Computed values

Formula; System; Theory; E_vac(modified) − E_vac(unmodified), each relative to the potential deep in the slab [eV]
initially bare tetragonal SrTiO3(001), SrO-ended, after replacing 0.8 O per nm² by 2 Br each; 1.21 nm² cell; RPBE//r2SCAN+rVV10; 1.81